DFT results

| formula | symmetry | functional | N_B,p(EF) [per eV per atom of any kind] |
|---|---|---|---|
| Hf2ZnB2 | Cmmm | r²SCAN | 0.0313 |